Simulation summary

monoclinic ZrO2 (P21/c), Al on Zr's site next to interstitial H, charge -1, spin 1/2, about C1 symmetry, nucleus: Zr with 7 O at 2.08 to 2.25 Å, 3.31 Å from the atom with the most spin by PBEsol on HSE06 geometries (remark: not checked against measurements; this charge is never the stable one) -> ⁹¹Zr quadrupole coupling constant CQ -17.5 MHz